ωB97X-D3(BJ) predicts that the gas-phase ligand exchange Ti(CH3)Cl3 + AlH(CH3)2 → TiHCl3 + Al(CH3)3 has a ΔSr(T = 298 K, P = 1 bar) of -1.6 J/(mol K) and a change in zero-point energy on reaction of 0.8 kJ mol⁻¹.
DFT (LDA) predicts that P42/nmc tetragonal Hf0.5Zr0.5O2, Mg on 6.25% of cation sites, compensating O vacancies on 3.12% of O sites (epitaxially strained to the (111) plane of the polar phase at -2% biaxial strain, in its own lowest-energy orientation, single Hf15Zr15Mg2O62 SQS) (remark: the same calculation in r2SCAN+rVV10 missed its lab check; the tetragonal cell is distorted, and is tetragonal only on average) has a ΔE vs. polar Pca21 film of -26.8 meV per formula unit.
G0W0@ωB97X-D3(BJ)//ωB97X-D3(BJ) predicts that gaseous AlFI (name: fluoroiodoaluminium) (remark: not checked against measurements) has an electron binding energy of occupied level 7, numbered downward from the highest with degenerate levels taken together of 21.4 eV and an electron binding energy of occupied level 8, numbered downward from the highest with degenerate levels taken together of 36.2 eV.
DFT-r2SCAN predicts that an O atom (bonded to 3 In and 1 Zn; 3.56 Å from the defect) at interstitial H (charge +1; as a hydroxyl; nearest metals Zn at 2.5 Å, Zn at 2.5 Å, Zn at 2.5 Å, Zn at 2.6 Å and Zn at 2.8 Å) in non-crystalline In–Ga–Zn oxide with [In]:[Ga]:[Zn] = 5:1:6 (remark: such values missed their lab check; a learned potential made the glass; includes a lasting rearrangement of the glass) has a ¹⁷O quadrupole coupling C_Q (eQV_zz/h) of -1.82 MHz and an asymmetry parameter η of the electric field gradient tensor of 0.77.
RPBE//rev-vdW-DF2 predicts that the reaction Ru(dmpd)2* → Ru(CH3C(CH)CHC(CH2)CH3)(dmpd)* + H* on Ru(10-15) precovered with 11.8 H per nm² (1.69 nm² cell, dmpd: 2,4-dimethylpentadienyl) (remark: an adsorbed state may be short-lived; the reactant is unbound in this method, so this means little) has an ETS − EIS, with the adsorbed reactant as initial state of 0.04 eV.
r2SCAN on r2SCAN+rVV10 geometries predicts that a (10-10) slab in vacuum with 6 cation layers cleaved from bulk wurtzite AlN (space group P6_3mc) (3x2 cell, bare film, La-doped at 1 Al sites, cell area 92 Å², dopants in the 2nd cation layer) (remark: not checked against measurements) has a solution energy (taking up rock-salt LaN and giving off wurtzite AlN) of 2.171 eV per La and a change in E_vac(dopant side) − E_vac(far side) due to doping of -0.68 eV.
r2SCAN+rVV10 gives CHF3 adsorbed on GaN(0001) with NH2 on 3/4 of the top Ga atoms and NH3 on the remaining 1/4 (adsorbed as the whole molecule, 0.95 per square nanometre) (remark: not checked against measurements; the slab has an unscreened polarization field) a ΔE_ads (negative means binding) of -0.26 eV.
DFT-r2SCAN predicts that vacancy-assisted Nb migration in vanadium aluminum carbide in P6_3/mmc, hexagonal (Al-site substitutional–vacancy pair, vacancy also on the Al site) (remark: not checked against measurements; activation energies built on it missed their lab check) has an Em in the (001) plane of 1.21 eV and a maximum saddle-point energy of the dopant-moving jumps, with the lowest dopant–vacancy pair as zero of 1.21 eV.
ωB97M-V/SMD//B3LYP-D4 predicts that the second transition state in the aqueous cleavage of the Si-O bond of SiF3-OGa(OH)2(H2O) (a cluster model of a silicate of Ga) by H3PO4 (3 further explicit waters, etchant at 1 mol/L, associative path; at this point: 2 H transfers) has a Wiberg bond order between the central Si and the leaving O of 0.64, an intrinsic atomic orbital partial charge on the central silicon atom of 2.02 e and an IAO partial charge of the leaving oxygen atom of -0.91 e.
HSE06 on r2SCAN geometries predicts that an O atom (bonded to 2 Ga and 1 Zn; 3.68 Å from the defect) at interstitial H (charge +1; as a hydroxyl; nearest metals Ga at 2.3 Å, Zn at 2.3 Å, Ga at 2.4 Å, Ga at 2.5 Å and In at 2.8 Å) in non-crystalline In–Ga–Zn oxide with [In]:[Ga]:[Zn] = 1:4:1 (remark: such values missed their lab check; a learned potential made the glass) has a ¹⁷O quadrupole coupling C_Q (eQV_zz/h) of 5.91 MHz.
r2SCAN-D4/SMD//B3LYP-D4 predicts that the aqueous oxidation of the Si-Ge bond of Si(OH)3-GeH3 (a cluster model of SiGe) by peracetic acid with HF (3 further explicit waters, etchant at 1 mol/L, its parts already together, multistep oxidation) (remark: this method missed its lab check; ωB97M-V's barriers for Ge and SiGe are far above those from measured etch rates) has an activation free energy at 25 °C (largest rise from the reactants or any earlier minimum) of 60.4 kJ mol⁻¹ and a common logarithm of the transition-state theory (TST) rate per bond per second with 1 molar pre-associated etchant at 25 °C of 2.2.
r2SCAN on HSE06 geometries predicts that Ta replacing Hf neighboring a H interstitial defect (Ta_Hf–H_i) in monoclinic hafnium oxide (charge +1, spin 1/2, about C1 symmetry, nucleus: O with 1 Ta at 2.09 Å and 3 Hf at 2.15 to 2.26 Å, 2.09 Å from the atom with the most spin) (remark: this charge is never the stable one) has an electric quadrupole interaction constant eQV_zz/h of O-17 of -1.31 MHz and a site spin magnetisation (Voronoi-cell integration) of 0.062 electrons.
r2SCAN+rVV10 predicts that a bilayer of α-In2Se3-type In2Te3 (fourfold side down) in AbBcA CaAbC stacking (stacking sequence read from the bottom up, capital letters denote anions) (remark: not checked against measurements; rough, as the gap is nearly or fully closed; a layer's own planes slip at some shifts, so it may keep its form only by symmetry) has a VB maximum at 0.29 of the Γ-to-M segment (upper vacuum level set to zero) of -5.794 eV, a layer-resolved VBM weight (layer 1, numbered bottom to top) of 0.00 %, a layer-resolved VBM weight (layer 2, numbered bottom to top) of 100 %, an E_CBM at M w.r.t. the vacuum above the top surface of -5.691 eV, a layer-projected weight of the conduction band minimum (CBM) on layer 1 from the bottom of 93 % and a layer-projected weight of the conduction band minimum (CBM) on layer 2 from the bottom of 7 %.
HSE06 on r2SCAN geometries gives an O atom (bonded to 4 In and 1 Zn at 2.10 to 2.53 Å) in non-crystalline In–Ga–Zn oxide with [In]:[Ga]:[Zn] = 2:1:3 (quenched sample no. 7, free of defects) (remark: such values missed their lab check; a learned potential made the glass) a ¹⁷O quadrupole coupling C_Q (eQV_zz/h) of -0.91 MHz.
DFT-HSE06 gives Mo replacing Al (Mo_Al) in corundum (alumina) (charge +1, spin 1, about C1 symmetry, nucleus: Al with 6 O at 1.85 to 1.97 Å, 3.29 Å from the atom with the most spin) a ²⁷Al nuclear quadrupole coupling constant (NQCC) of 2.14 MHz, a ηQ of 0.35, a site spin magnetisation (Voronoi-cell integration) of 0.004 electrons, an integrated s spin density inside the atomic PAW sphere of 0.002 electrons, a PAW-sphere p spin population of the atom of 0.002 electrons and a Nd↑ − Nd↓ in the atom's PAW sphere of 0.001 electrons.
DFT-r2SCAN predicts that a Ga atom (bonded to 5 O; 2.77 Å from the defect) at an O vacancy (charge +2; the missing O was bonded to 3 Ga; nearest metals Ga at 1.8 Å, Ga at 2.1 Å, Ga at 2.4 Å, Ga at 2.8 Å and Ga at 3.3 Å) in amorphous Ga2O3 (remark: such values missed their lab check; a learned potential made the glass; the structure isn't a minimum in HSE06; includes a lasting rearrangement of the glass) has a ⁷¹Ga quadrupole coupling C_Q (eQV_zz/h) of 18.8 MHz and an asymmetry parameter η of the electric field gradient tensor of 0.27.
DFT-r2SCAN predicts that N on O's site next to Si on Zr's site in monoclinic ZrO2 in P21/c (charge +2, at a 3-fold site of O, C1 symmetry, atom: the defect's N, with 1 O, 1 Si and 1 Zr as neighbours) has a largest wavenumber from the one-atom partial Hessian (rest of the lattice frozen) of 806 cm^-1, an Einstein-oscillator wavenumber ν̃_E for one atom vibrating along its second-stiffest axis in an otherwise rigid lattice of 656 cm^-1 and an Einstein wavenumber along the softest principal axis (all other atoms fixed) of 393 cm^-1.
PBEsol ΔSCF on HSE06+D3(BJ) geometries predicts that a Hf atom (bonded to 5 O at 1.92 to 2.19 Å; 2.5 Å from the defect's centre; 6.7 Å into the amorphous HfO2 from the interface) at an O vacancy (charge +2; 5.2 Å into the amorphous HfO2 from the interface) in a stack of amorphous HfO2/monolayer WS2 stack (remark: atoms' shifts narrowly missed their lab check; one small model of the interface; includes a wider rearrangement of the stack; the frozen core made Hf's shifts 21% too large in test molecules) has a ΔEB(Hf 4f) referenced to the average line position inside the a-HfO2 layer without the defect of 0.70 eV, an initial-state Hf 4f CLS vs. the mean line of the defect-free a-HfO2 interior of 0.67 eV and a screening contribution to the Hf 4f binding-energy shift with respect to the average inside the a-HfO2 without the defect of 0.03 eV.
DFT-HSE06 gives a Pt interstitial defect (Pt_i) in Al4Sb3As in P-43m, cubic (ordered alloy) a shortest Pt–Al separation, defect charge +1 of 2.49 Å.
binary-encounter-Bethe (BEB) theory on G0W0 levels//ωB97X-D3(BJ) predicts that gaseous P4 (name: tetraphosphorus) (remark: not checked against measurements) has a kiz (Maxwellian, Te = 2 eV) of 8.1e-16 m³/s, a kiz (Maxwellian, Te = 3 eV) of 5.8e-15 m³/s, a kiz (Maxwellian, Te = 5 eV) of 3.2e-14 m³/s and a kiz (Maxwellian, Te = 10 eV) of 1.4e-13 m³/s.
rev-vdW-DF2 gives the band of the O-H stretch of OH bonded to two Zn (one mode per cell) at the reacting site before the step O-H* + HfCl4 → O-HfCl3* + HCl on OH-terminated amorphous InGaZnO4 (6.9 OH nm⁻²) (1.2 nm² supercell) (remark: one small patch, and a learned potential made the glass) a mean length of the bonds involved in the stretch of 0.982 Å.
DFT-r2SCAN gives a Ga atom (bonded to 4 O; 2.23 Å from the defect) at interstitial H (charge -1; as a hydroxyl; nearest metals Ga at 2.2 Å, Ga at 2.5 Å, Zn at 2.6 Å, Zn at 2.6 Å and Zn at 2.9 Å) in amorphous Ga-Zn mixed oxide with a molar Ga-to-Zn ratio of 1:5 (remark: such values missed their lab check; a learned potential made the glass; it may ionize in a larger cell; metals trap two of the electrons, and in HSE06 such forms are almost never as stable as charge +1) a ⁷¹Ga quadrupole coupling C_Q (eQV_zz/h) of -12.5 MHz and an asymmetry parameter η of the electric field gradient tensor of 0.48.
r2SCAN+rVV10 gives an unsupported (001) nanosheet comprising 6 cationic layers of antipolar Pbca-Hf0.5Zr0.5O2 (Miller indices referred to a 10.0 × 5.2 × 5.1 Å cell, Hf and Zr alternating plane by plane, unpassivated, 2 Gd on Hf sites and 1 O vacancy per 53 Å² surface cell, dopants in the central layers) (remark: not checked against measurements; the doped film is only metastable) an avg. effective CN of Gd of 7.05, a mean Gd bond distance of 2.314 Å, a mean Gd Bader charge of 2.12 e, a minimum Gd–Gd separation of 4.83 Å, a min. V_O–Gd spacing of 3.26 Å and a mean change in the vectors of bonds distant from the dopant sites of 0.13 Å.
RPBE//r2SCAN+rVV10 predicts that the etch step F(g) → F (on its neighbour Si), with the surface's Si-Si parted (the first reaction of F• near the Si-Si dimer bond of (*O)(*Si)(*SiF)SiF; O inserted in one of its back bonds) on Si(100)-(2×1), with one F on each dimer atom (1.18 nm² cell) (remark: not checked against measurements; its electronic state is in doubt) has a product energy with respect to the separated reactants of -3.34 eV.
PBE0-D3(BJ)/SMD//B3LYP-D4 gives the aqueous cleavage of the Si-Si bond of Si(SiH3)2F-SiH3 (a cluster model of silicon) by NH2O⁻ (3 further explicit waters, etchant at 1 mol/L, associative path) (remark: this method missed its lab check; rough, as its top isn't a saddle) a Gibbs free energy of activation ΔG‡ at 25 °C for the greatest climb from the reactants or any previously reached minimum (whether or not on the path) of 66.3 kJ mol⁻¹ and a log10 of the per-bond transition state theory rate in s⁻¹ at 25 °C in 1 M etchant of 1.2.
HSE06 ΔSCF predicts that a Si atom (bonded to 4 O at 1.61 to 1.63 Å; 2.9 Å from the defect's centre; 5.3 Å into the amorphous SiO2 from the interface at the N face (000-1) of GaN) at an O vacancy (charge +2; 2.7 Å into the amorphous SiO2 from the interface at the N face (000-1) of GaN) in a stack of SiO2/GaN (polar faces) (remark: atoms' shifts narrowly missed their lab check; one small model of the interface; the frozen core made Si's shifts 12% too large in test molecules) has a ΔEB(Si 2p) referenced to the average line position inside the a-SiO2 layer without the defect of 0.62 eV.
DFT-r2SCAN gives the Te primary knock-on atom (PKA) in antimony telluride (tetradymite, CN = 3 (Sb), 140-atom cell, T = 0 K, r2SCAN+rVV10 cell parameters, knock-on direction ≈3° off [000-1] and 121° off the line to a bonded neighbour, straight path missing the Sb atom 4.8 Å ahead by 2.2 Å, E_PKA = 10.9 eV, single trajectory) (remark: not checked against measurements) a maximum potential energy along the trajectory relative to the perfect crystal of 9.00 eV.
DFT-HSE06 predicts that C replacing Si neighboring Ge replacing Si (C_Si–Ge_Si) in low quartz (silica) (total spin moment of 0 μB in the 0 charge state and 1 μB in the -1 charge state) (remark: one charge is never the lowest (negative U); from an extrapolated curve; such values missed their lab check) has a Franck–Condon shift dFC in charge state -1, from the geometry of charge state 0 of 2.37 eV.
PBEsol ΔSCF on r2SCAN+rVV10 geometries gives a surface Ta atom (bonded to 5 N, and to Cl of the adsorbate; 0.6 Å below the adsorbate-free surface's top heavy atom; one of 5 alike) beside intact adsorbed Si2Cl6 on bare cubic TaN(100), distorted (coverage 0.65 per nm²) (remark: its lab check passed, but had no case like this; the thin slab distorts; the surface is metastable, as it has a lower form; partly dissociated, with a bond stretched by over 18%; the slab is probably too thin, so it may be 0.4 eV off; its calibration, in a metal, may not carry over) a Ta 4f7/2 core-level binding energy (CLBE, Fermi-level reference, aligned to one measured peak) of 23.81 eV.
optB88-vdW//rev-vdW-DF2 predicts that the reaction MoH2Cp2(g) + 6 O3(g) → Mo(s) + 8 CO2(g) + 2 CO(g) + 6 H2(g) (remark: this method missed its lab check, putting depositions too far uphill) has a ΔEel for the reaction of -42.65 eV, a free energy of reaction, ΔGr, at 200 °C and a partial pressure of 1 bar for each gas of -49.04 eV, a free energy of reaction, ΔGr, at 300 °C and a partial pressure of 1 bar for each gas of -50.22 eV and a free energy of reaction, ΔGr, at 400 °C and a partial pressure of 1 bar for each gas of -51.41 eV.
DD-r2SCAN gives Sb replacing N (Sb_N) in aluminum nitride (total spin moment of 2 μB in the +2 charge state and 1 μB in the +1 charge state) (remark: the spin is unsure) a (2+/+) defect level above the top of the valence band of 1.86 eV and a (2+/+) defect level below the bottom of the conduction band of 4.79 eV.
DFT-r2SCAN gives substitutional P on the Pt site at the maximum of the generalized stacking fault energy (GSFE) curve for 1/6[11-2] slip on the (111) plane in platinum in Fm-3m, cubic (remark: not checked against measurements; a lower structure may be missing) a segregation energy at the site closest to the fault plane (negative = bound) of -0.345 eV and a change in fault energy per 1% of sites, estimated for a dilute random solid solution of -22.5 mJ/m².